formula; system; method; remark; result
P63mc GaN containing 1.2×10²¹ cm⁻³ of Cd_Ga substitutional defects (2.78% of Ga sites); regularly spaced neutral dopants, constrained to the pristine r2SCAN cell, no SO coupling; r²SCAN; "not checked against measurements; its carriers are neither clearly free nor bound; the valence band edge is ill-defined"; "calculated average energy above E_v of the dopant-induced gap band in the minority-spin channel 0.16 eV; calculated lower edge of the minority-spin impurity band in the gap relative to the VBM 0.07 eV; calculated upper edge of the minority-spin impurity band in the gap, measured from the valence band maximum 0.30 eV; occupancy of the minority-spin in-gap impurity band 18 %; Cd-projected weight of the in-gap impurity band (minority spin) 11 %; contribution of the atoms neighboring Cd to the minority-spin in-gap impurity band 41 %"
F-43m 3C-SiC with 1.56% N occupancy of the Si site (7.6×10²⁰ cm⁻³); ordered doping, neutral 3m-symmetry centers, lattice parameters constrained to undoped r2SCAN values, excluding spin-orbit coupling; TASK on r2SCAN geometries; not checked against measurements; "calculated average energy above E_v of the dopant-induced gap band in the minority-spin channel 0.39 eV; calculated lower edge of the minority-spin impurity band in the gap relative to the VBM 0.19 eV; calculated upper edge of the minority-spin impurity band in the gap, measured from the valence band maximum 0.57 eV; occupancy of the minority-spin in-gap impurity band 100 %; N-projected weight of the in-gap impurity band (minority spin) 20 %; contribution of the atoms neighboring N to the minority-spin in-gap impurity band 25 %"
3C-SiC (F-43m) with In on 3.7% of the Si sites (1.8×10²¹ cm⁻³); periodic array of neutral dopants, at the undoped r2SCAN lattice, no spin-orbit coupling; HSE06 on r2SCAN geometries; "not checked against measurements; its carriers are neither clearly free nor bound; the valence band edge is ill-defined"; "calculated average energy above E_v of the dopant-induced gap band in the minority-spin channel 0.47 eV; calculated lower edge of the minority-spin impurity band in the gap relative to the VBM 0.11 eV; calculated upper edge of the minority-spin impurity band in the gap, measured from the valence band maximum 0.69 eV; occupancy of the minority-spin in-gap impurity band 56 %; In-projected weight of the in-gap impurity band (minority spin) 16 %; contribution of the atoms neighboring In to the minority-spin in-gap impurity band 37 %"
F-43m 3C-SiC with 0.926% N occupancy of the Si site (4.5×10²⁰ cm⁻³); ordered doping, neutral 3m-symmetry centers, lattice parameters constrained to undoped r2SCAN values, excluding spin-orbit coupling; LAK on r2SCAN geometries; not checked against measurements; "calculated average energy above E_v of the dopant-induced gap band in the minority-spin channel 0.43 eV; calculated lower edge of the minority-spin impurity band in the gap relative to the VBM 0.39 eV; calculated upper edge of the minority-spin impurity band in the gap, measured from the valence band maximum 0.49 eV; occupancy of the minority-spin in-gap impurity band 100 %; N-projected weight of the in-gap impurity band (minority spin) 23 %; contribution of the atoms neighboring N to the minority-spin in-gap impurity band 23 %"